Compound & Space group & System & Functional & Remark & Result \\
\hline
β-Ga$_2$O$_3$ & - & N-for-O substitution (N$_\text{O}$), at the O site with 3 Ga neighbors (average distance 1.87 Å), spin moment 1 μB in the +2 charge state and 0 μB in the +1 charge state, with the +2 charge state in a metastable structure & DD-r2SCAN & - & (+/2+) defect level above the top of the valence band 0.71 eV; (+/2+) defect level below the bottom of the conduction band 4.83 eV \\
MoO$_2$(CH$_3$)Br(a) → MoO$_2$Br(a) + CH$_3$(a) on the molybdenum (110) surface & - & - & harmonic transition-state theory on rev-vdW-DF2 & this method missed its lab check on barriers & log10 of the rate constant of the forward reaction in s⁻¹ at 200 °C 10.0; log10 of the rate constant of the forward reaction in s⁻¹ at 300 °C 10.5; log10 of the rate constant of the forward reaction in s⁻¹ at 400 °C 10.8; log10(k$_{rev}$/s⁻¹) at 300 °C, per site at unit coverages 7.7 \\
ring-opening reaction of cyclo[CCCHCHCHCH]* to adsorbed CCHCHCHCHC over Ir(111) & - & - & r2SCAN+rVV10//rev-vdW-DF2 & not checked against measurements & ΔE of reaction with adsorbates at infinite separation -0.85 eV \\
Sr-Ir-In compound SrIrIn$_4$ & Pmma & structure optimized with r2SCAN, axes chosen so that a > c > b & r2SCAN+SOC + Boltzmann transport with a constant mean free path & the same calculation in r2SCAN missed its lab check & 1/(e·abs(mean R$_H$)) at 295 K 0.998 ×10²² cm⁻³; Hall mobility at 295 K divided by the mean free path in nm 1.94 cm2/V·s \\
the aqueous cleavage of the Ge-Si bond of GeH2(OH)-SiH3 (a cluster model of SiGe) by F⁻ & - & 3 further explicit waters, etchant at 1 mol/L, associative path & ωB97M-V/SMD//B3LYP-D4 & this method missed its lab check & ΔG(separated reactants → reactant complex) at 25 °C 28.9 kJ/mol; free-energy difference at 25 °C (first intermediate, an adduct, minus separated reactants) 43.8 kJ/mol; ΔG(separated reactants → Int2) at 25 °C, with the bond cleaved and a new substituent on the central atom 128.0 kJ/mol; G(Int3) − G(separated reactants) at 25 °C (Int3: bond cleaved, new group on the centre) 130.3 kJ/mol; ΔG(isolated reactants → H-transfer TS4) at 25 °C 136.4 kJ/mol; ΔG$_{PC}$ relative to isolated reactants (T = 25 °C) 17.5 kJ/mol \\
HCOOH on Si(100)-(2×1) where every dimer carries one NH$_2$ on one atom and one H on the other, the NH$_2$ always on the same side of the row & - & coverage 0.85 per nm², reacted: 1 of its O on 1 Si, its C on 1 Si, inserted into a surface bond, and in the surface 1 Si-Si bond opened & r2SCAN+rVV10 & not checked against measurements; other products may be lower & energy change on reactive adsorption of the gas-phase molecule (negative if exothermic) -1.02 eV \\
H$_2$S-adsorbed hydroxylated m-ZrO$_2$ ($\bar{1}$11) surface, 4.5 bridging OH groups/nm² & - & coverage 0.75 per nm², reacted: split into SH (on Zr) and H (on O), 1 S-H bond opened & r2SCAN+rVV10 & not checked against measurements; other products may be lower & energy change on reactive adsorption of the gas-phase molecule (negative if exothermic) -1.19 eV \\
bixbyite In$_2$O$_3$ & - & Be-for-In substitution (Be$_\text{In}$), charge -1, on the In site with 6 O at 2.13 to 2.23 Å, atom: O with 3 In at 2.06 to 2.14 Å, 3.1 Å from the defect & HSE06 ΔSCF on r2SCAN geometries & such values missed their lab check & E$_B$(O 1s) − E$_B$(O 1s, perfect crystal) -1.19 eV \\
the reaction SiH2I2* → SiH2I* + I* on Si-terminated tetragonal MoSi2(112) precovered with 16.9 Si per nm² & - & 1.24 nm² cell & RPBE//rev-vdW-DF2 & not checked against measurements; the surface itself rearranges; the layer rearranges into a lower form than its reference; the layer has a lower arrangement that the search missed & ΔE of reaction with adsorbates at infinite separation -1.46 eV \\
clean Cu(100) surface & - & recoil ejection of Cu from the surface, kick along the outward normal to the Cu atom, which has 8 Cu-Cu bonds to the surface and is outermost, 1.01 nm² cell at 0 K & r2SCAN molecular dynamics & not checked against measurements; may be off, as the trajectory didn't conserve energy well & estimated outward kinetic energy of the ejected Cu atom after a recoil of 5.133 eV 0.10 eV \\
substrate-free ZrO$_2$ film 6 cation layers thick, cut parallel to the (101) plane of the tetragonal P42/nmc crystal & - & indices referred to a 3.6 × 3.6 × 5.2 Å cell, clean surfaces, 2 Al substituting for Zr and 1 O vacancy per 45 Å² surface cell, dopants in the second cation layer from the surface & r2SCAN+rVV10 & this method missed its lab check; the doped film is only metastable with the dopants in the middle & Al segregation energy ΔE$_{seg}$ (mid-film reference, negative when energetically preferred) -0.531 eV per Al \\
C$_2$H$_4$ on Al/Ni-terminated NiAl(110) with 6.4 preadsorbed Al(CH$_3$) per nm² & - & simulation cell of 0.94 nm² in the surface plane & rev-vdW-DF2 & - & carbon–hydrogen bond length in the adsorbate 1.09 Å; adsorbate C–C bond length 1.33 Å \\